Calculations on F$_{\mathrm{P}}$ in ordered Ga$_{0.75}$Al$_{0.25}$P (P$\bar{4}$3m, No. 215) (an ordered alloy, with the pure elements as reservoirs) with r2SCAN with HSE06 band edges (remark: not checked against measurements) yield a formation energy with the Fermi level at midgap of -1.02 eV and a q minimizing the formation energy E$_{f}$(q) at E$_{F}$ = E$_{g}$/2 above the VBM of 0.00 e.